crystal & space group & case & functional & remark & result \\
\hline
OZn & - & N atom occupying an O lattice site adjacent to a S atom occupying an O lattice site ($\mathrm{N_{O}}$–$\mathrm{S_{O}}$), charge 0, spin 1/2, about Cs symmetry, nucleus: O with 4 Zn at 1.97 to 1.99 Å, 3.13 Å from the atom with the most spin, mean of 2 alike & r²SCAN on HSE06 geometries & in a test radical the isotropic part was over 25% off the all-electron value & isotropic ¹⁷O hyperfine coupling a -9.94 MHz; axial ¹⁷O hyperfine coupling b (A∥ = a + 2b) -5.51 MHz \\
gaseous MnEt(CO)5 & - & name: pentacarbonyl(ethyl)manganese & PBE0-D3(BJ)//ωB97X-D3(BJ) & not checked against measurements & adiabatic electron affinity 0.67 eV; anion vertical detachment energy 2.04 eV \\
ZrCl$_{4}$ adsorption on the bare tetragonal-phase SrTiO$_{3}$(001) slab, TiO$_{2}$ termination & - & intact molecule, surface coverage 0.83 nm^-2 & HSE06-D3//r²SCAN+rVV10 & not checked against measurements; the real surface's reconstruction is left out & adsorption energy (negative if bound) -5.91 eV \\
alpha-quartz O$_{2}$Si & - & N atom occupying an O lattice site adjacent to interstitial H ($\mathrm{N_{O}}$–$\mathrm{H_{i}}$), total spin moment of 1 μB in the -1 charge state and 0 μB in the -2 charge state, with a metastable structure in the -2 charge state & HISS & one charge is never the lowest (negative U); the pair isn't bound at some charges; this method missed its lab check & transition level above valence band (-1/-2) 7.00 eV; transition level below conduction band (-1/-2) 1.97 eV \\
the reaction MoBr2* → MoBr* + Br* on Si-terminated Mo5Si3(110) & - & - & harmonic transition-state theory on optB88-vdW//rev-vdW-DF2 & the same calculation in rev-vdW-DF2 missed its lab check on barriers & log10 of the forward rate constant in s⁻¹ (200 °C) -1.6; log10 of the forward rate constant in s⁻¹ (300 °C) 0.9; log10 of the forward rate constant in s⁻¹ (400 °C) 2.7; log10 of the backward rate constant in s⁻¹ (300 °C, per site at unit coverages) 4.8 \\
Si(100)-(2×1):F with one F on each dimer atom & - & etch step (*Si)2(*SiF)SiF + Br(g) → (*Si)2SiBrF + *SiF• (Br• breaking the Si-Si dimer bond), A = 1.18 nm² per surface cell & rev-vdW-DF2//r²SCAN+rVV10 & not checked against measurements; without the halogen atom's spin-orbit coupling & reaction energy (from the separated reactants to the product) -1.67 eV \\
polar o-HfO$_{2}$ co-doped on the cation sublattice with Y (6.25%) and W (3.12%) & - & σ = 0, single SQS configuration, Hf$_{29}$Y$_{2}$WO$_{64}$ & r²SCAN+rVV10 & not checked against measurements & computed band gap (counting any defect levels) 2.87 eV \\
Ni$_{3}$Si & Pm$\bar{3}$m, No. 221 & one extra Mn atom, occupying a Ni site after displacing its Ni atom & DFT-r2SCAN & - & Bader charge of Mn 0.76 e; magnetic moment of Mn 3.40 μB; relaxation volume 22.3 Å³; shortest Mn-Ni distance 2.49 Å; shortest Mn-Si distance 2.60 Å \\
N diffusion along the (21-31) twin boundary in hcp Ru & - & - & DFT-PBEsol & the same calculation in r2SCAN missed its lab check & energy of the substitutional N above the most stable state of N there 1.43 eV; energy of the interstitial N above the most stable state of N there 0.00 eV \\
wurtzite GaN & P63mc & Ca on Ga's site next to P on N's site, net spin 0 μB at charge +3 and 1 μB at charge +2, in a metastable form at charge +2 & DFT-r2SCAN & it has rearranged away from the named sites; one charge is never the lowest (negative U); the same atoms are lower as another defect; one vibration describes it poorly; from an extrapolated curve; such values missed their lab check & Huang Rhys factor (charge +3, from the geometry of charge +2) 30; Huang Rhys factor (charge +2, from the geometry of charge +3) 58 \\
clean monoclinic ZrO$_{2}$($\bar{1}$11) slab & - & surface Zr atom (bonded to 7 O, and to F of the adsorbate; 1.4 Å below the adsorbate-free surface's top heavy atom) beside reacted CF2 (split into CF (on O and Zr) and F (on Zr)), surface coverage 0.75 nm⁻² & r²SCAN on r²SCAN+rVV10 geometries & other products may be lower & Bader charge of Zr (ground state) 2.64 e; Bader charge of Zr (with the core hole, counting its charge) 2.69 e \\
gas-phase homolytic dissociation of MoO$_{2}$Cl$_{2}$(thf) into MoO$_{2}$Cl(thf) and an Cl atom & - & thf: tetrahydrofuran & PBE0-D3(BJ)//ωB97X-D3(BJ) & not checked against measurements & bond dissociation energy at 0 K 3.37 eV \\
W & Pm$\bar{3}$n, No. 223 & vacancy-assisted Fe migration, W-site substitutional–vacancy pair, vacancy also on the W site & RPBE on r²SCAN geometries & - & magnetic moment of Fe (in the lowest state) 1.78 μB \\
Si$_{0.5}$Ge$_{0.5}$(100) with OH on the Si atom and H on the Ge atom of every dimer, alternating sides along the row & - & band of the Ge-H stretch of GeH bonded to Ge and two Si (one mode per cell) at the reacting site before the step O-H* + MoO2Cl2 → O-MoO2Cl* + HCl, A$_{cell}$ = 1.2 nm² & DFT-PBEsol & not checked against measurements; one random arrangement of the alloy; rough, from few k-points & infrared intensity (per cell, summed over both in-plane directions) 45 km/mol \\
Zn-Sn codoped zincblende AlN with 25% and 25% of the cations replaced, respectively & - & σ = 0, single SQS configuration, Al$_{24}$Zn$_{12}$Sn$_{12}$N$_{48}$ & r²SCAN+rVV10 & - & volume per cation site 23.64 Å³ \\
ordered Sc$_{0.125}$Al$_{0.875}$N & Cm, No. 8 & interstitial Ar ($\mathrm{Ar_{i}}$), ordered alloy & DFT-HSE06 & the guest may have taken a host atom's site; this charge state isn't settled & distance from the Ar atom to its nearest neighbour, Al (charge +4) 2.51 Å \\